Calculated properties

compound  symmetry  case  functional  remark  result  lab value
InSbSeTe$_{2}$  -  2D sheet  LAK  doubtful  electron affinity 4.75 eV  -
manganese(II) telluride  No. 194  -  revTPSS  -  total DOS at the Fermi energy 1.152 states/eV per atom; average Fermi velocity 2.591 10⁵ m/s; spin polarisation in the vicinity of the Fermi level -38.30 %; highest spin magnetic moment among all atomic sites 2.214 μ_B  MnTe (NiAs type, P63/mmc): ordered moment 5 μB (for Mn)
HfMn6Sn6  P6/mmm  spins alternating (0001) planes  MS2  doubtful: it includes the strain energy of another functional's geometry  energy difference ΔE with respect to the ferromagnetically initialised state 40.93 meV per Mn atom  -
CaMnAsBi  No. 139  (001) plane strained biaxially by +4.5%, remaining dimensions unchanged  HSE03  doubtful: the step to a band edge, which was taken from another method's bands, may not hold here  calculated energy gap 0.46 eV  -
In$_{3}$I$_{2}$Br  No. 187  -  PET-OMAD-S (machine-learned potential)  -  formation enthalpy -0.55 eV atom⁻¹  -
NbTiSr$_{2}$O$_{6}$  No. 123  uniaxial strain ε = +2.4% along [110]  r2SCAN  -  mean transverse strain ε$_{trans}$ -0.636 %  -
Ba3Ti4Cr2O15  C2  -  PBE+U  -  magnetic moment 0.17 μB/atom  -
osmium sesquisilicide  No. 60  (001) plane strained biaxially by +3%, remaining dimensions unchanged  PBEsol  -  reciprocal of the direction-averaged inverse hole effective mass 0.472 m_e; energy difference ΔE with respect to the unstrained lattice 42.31 meV atom⁻¹; ⟨σ$_{∥}$⟩ (tension positive) 15.07 GPa  -
WTi$_{3}$Si$_{4}$  No. 6  -  r2SCAN  -  D(E) averaged from about 0.2 eV below to about 0.2 eV above E$_{F}$ 0.508 states/eV per atom  -
Zr$_{2}$HfPb$_{3}$Se$_{9}$  No. 156  -  LDA  doubtful: it includes the strain energy of another functional's geometry  formation enthalpy -0.82 eV atom⁻¹  -
Sn$_{3}$SSe$_{5}$  -  2D sheet, in-plane strain: +1%, biaxial  PBEsol  doubtful  electron affinity 5.26 eV  -
orthorhombic SnTiGe2O8  Cmmm  -  PBE  -  reciprocal of the direction-averaged inverse hole effective mass 1.630 m_e  -
Cu$_{3}$LiO$_{8}$  No. 38  -  PBEsol  -  D(E) averaged from about 0.4 eV below to about 0.4 eV above E$_{F}$ 0.683 states/eV per atom  -
HfNbO4  I41/amd  +0.75% biaxial strain in the (100) plane  PET-OMAD-S (machine-learned potential)  -  V/N 10.5 A^3/atom  -
Eu2Co12P7  P-6  -  PBE+U  -  highest spin magnetic moment among all atomic sites 6.620 μ_B  -
GeSi2C2Sn  P3m1  +1.6% uniaxial strain along [11-20]  PBEsol  -  a 3.483 angstrom; c 17.52 angstrom; D$_{calc}$ 4.848 g/cm^3; nearest-neighbor distance averaged over all atoms 2.037 angstrom; min. C–1NN distance 1.864 angstrom; longest C–X distance (X = first-shell neighbor) 2.172 angstrom  -